First-principles data

r²SCAN predicts that Pb3ZnSe2Te2 in Amm2 has a lowest q = 0 optical phonon frequency ν$_{opt}$ (minus sign if imaginary) of 28.82 cm⁻¹.
GGA-PBEsol gives AuGaTe$_2$ in #122 a lowest q = 0 optical phonon frequency ν$_{opt}$ (minus sign if imaginary) of 23.82 cm⁻¹.
GGA-PBEsol predicts that Mg$_6$NiPtPd$_4$ in #139 (+1.6% [001] uniaxial strain) has a lowest q = 0 optical phonon frequency ν$_{opt}$ (minus sign if imaginary) of 81.53 cm⁻¹.
rVV10 gives RuO$_4$ in #121 a lowest q = 0 optical phonon frequency ν$_{opt}$ (minus sign if imaginary) of 92.82 cm⁻¹.
rVV10 predicts that HfTiPtSe6 in P3m1 has a lowest q = 0 optical phonon frequency ν$_{opt}$ (minus sign if imaginary) of 20.43 cm⁻¹.
rVV10 gives Zn2SiGeSe6 in R3 (+1.5% uniaxial strain along [0001]) a lowest q = 0 optical phonon frequency ν$_{opt}$ (minus sign if imaginary) of 58.71 cm⁻¹.
DFT-LDA predicts that Li$_2$CdSiSe$_2$Te$_2$ in #42 has a lowest q = 0 optical phonon frequency ν$_{opt}$ (minus sign if imaginary) of 41.19 cm⁻¹.
MACE-MPA-0 (machine-learned potential) gives SrCu$_2$Cd in #166 a lowest q = 0 optical phonon frequency ν$_{opt}$ (minus sign if imaginary) of 55.87 cm⁻¹.
HISS predicts that MgYZn$_4$ in #71 has a lowest q = 0 optical phonon frequency ν$_{opt}$ (minus sign if imaginary) of -62.16 cm⁻¹.
r²SCAN predicts that β-MoSi$_2$ ([1$\bar{1}$00], [0001] shear strain component = +3.6%) has a lowest q = 0 optical phonon frequency ν$_{opt}$ (minus sign if imaginary) of 199.1 cm⁻¹.
PET-MAD-S 1.6 (machine-learned potential) predicts that Sc$_4$CS$_3$ in #65 has a lowest q = 0 optical phonon frequency ν$_{opt}$ (minus sign if imaginary) of 167.6 cm⁻¹.
GGA-PBEsol gives ordered Ba$_{0.5}$Sr$_{0.5}$Zn$_2$ in #44 a lowest q = 0 optical phonon frequency ν$_{opt}$ (minus sign if imaginary) of 58.94 cm⁻¹, an electron-phonon interaction constant lambda of 0.565 and an electronic mean free path at T = 300 K of 4.233 nm.